Calculated properties

1. CBiO3 (R-3m, No. 166), free-standing 2D crystal, layer count 1: HSE06+D3 average nearest-neighbor distance 1.529 angstrom, distance between the outermost atomic planes 3.098 angstrom, a 5.036 angstrom
2. ULi2N2(11-20) (P-3m1, No. 164), slab thickness = 5.2 Å: PBEsol average nearest-neighbor distance 1.991 angstrom, extent of the slab's atomic coordinates along the surface normal 5.140 angstrom, separation of the closest pair of atoms 1.905 angstrom